First-principles data

According to r2SCAN meta-GGA, a Zn atom (bonded to 4 O; 3.98 Å from the defect) at interstitial H (charge +1; as a hydroxyl; nearest metals Zn at 2.3 Å, Zn at 2.6 Å, Zn at 2.6 Å, Zn at 2.7 Å and Ga at 2.8 Å) in amorphous InGaZnO4 (remark: not checked against measurements; a learned potential made the glass; without the cell's charged background, about 0.2 eV higher per unit of positive charge; with the core hole its sign may differ) has an initial-state Zn 1s core-level binding energy shift relative to the Zn average in the defect-free film of 0.45 eV and an initial-state contribution to the Zn 1s binding energy shift, referenced to the same atom with no defect present of 0.19 eV.